Simulation summary

HISS run on Zr3TaC2N2 (space group No. 166), v_C^0 defect, 32 atoms per supercell finished: DOS near E_F (about ±0.4 eV) = 0.242 states/eV per atom
vdW-DF2 run on YAu2Al3 (space group No. 191), v_Al^0 defect, 54 atoms per supercell finished: DOS near E_F (about ±0.4 eV) = 0.315 states/eV per atom
DFT-PBEsol run on W2Se3Te, sheet finished: DOS near E_F (about ±0.4 eV) = 0.226 states/eV per atom
rVV10 run on Hf3Ta2S3Se7 (space group No. 156), Sb_Se defect (site 4 of 7), 1 of 21 replaced finished: DOS near E_F (about ±0.4 eV) = 0.407 states/eV per atom